{"formula": "triclinic CsSnTeSe2 (001)", "sg": "#2", "xc": "r2SCAN+rVV10", "specific surface energy [J m-2]": 0.18}
{"formula": "Cs3InAs2", "sg": "Ibam", "case": "(141) surface", "xc": "r2SCAN+rVV10", "remark": "perhaps lowered by a distortion", "specific surface energy [J m-2]": 0.29}
{"formula": "CsK3", "sg": "P63/mmc", "case": "(30-31) surface", "xc": "r2SCAN+rVV10", "remark": "perhaps lowered by a distortion", "specific surface energy [J m-2]": 0.11}
{"formula": "Ta2Ni3Ge", "sg": "P63/mmc", "case": "(11-23) surface", "xc": "r2SCAN meta-GGA", "specific surface energy [J m-2]": 2.60}
{"formula": "Ta2V3Mn", "sg": "R-3m", "case": "(12-32) surface, no spin", "xc": "GGA-PBEsol", "specific surface energy [J m-2]": 3.49}
{"formula": "trigonal divanadium carbide (01-11)", "sg": "#164", "xc": "GGA-PBEsol", "specific surface energy [J m-2]": 2.76}
{"formula": "triclinic Sr15BeCo8Nb8O48 (011)", "sg": "#1", "case": "ISPIN = 1", "xc": "r2SCAN+U", "specific surface energy [J m-2]": 1.33}
{"formula": "triclinic Tc-Mn-Ga compound Tc3Mn4Ga2 (110)", "sg": "#2", "xc": "r2SCAN meta-GGA", "remark": "perhaps lowered by a distortion", "specific surface energy [J m-2]": 2.00}
{"formula": "tetragonal zirconium copper silicide (Zr2Cu2Si3)", "sg": "#129", "case": "(103)-oriented surface", "xc": "r2SCAN meta-GGA", "specific surface energy [J m-2]": 1.93}
{"formula": "K2Zn3SiP4", "sg": "Ibam", "case": "(001) surface", "xc": "r2SCAN meta-GGA", "remark": "may be polar", "specific surface energy [J m-2]": 0.88}
{"formula": "Sr2AgGe3", "sg": "Fmmm", "case": "(012) surface", "xc": "r2SCAN meta-GGA", "specific surface energy [J m-2]": 0.75}
{"formula": "hexagonal ytterbium germanide (Yb3Ge5)", "sg": "#189", "case": "(11-21)-oriented surface", "xc": "r2SCAN meta-GGA", "specific surface energy [J m-2]": 0.84}
{"formula": "rhombohedral Li-Ca-Pd compound LiCa2Pd3 (01-12)", "sg": "#166", "xc": "r2SCAN meta-GGA", "specific surface energy [J m-2]": 0.94}
{"formula": "monoclinic bismuth indium oxide (BiInO4)", "sg": "#13", "case": "(11-1)-oriented surface", "xc": "r2SCAN meta-GGA", "specific surface energy [J m-2]": 1.06}
{"formula": "orthorhombic magnesium aluminum chromium sulfide (MgAlCrS4)", "sg": "#74", "case": "(110)-oriented surface", "xc": "r2SCAN meta-GGA", "specific surface energy [J m-2]": 0.73}
{"formula": "orthorhombic MgCd2Te2S (100)", "sg": "#44", "xc": "r2SCAN+rVV10", "specific surface energy [J m-2]": 0.37}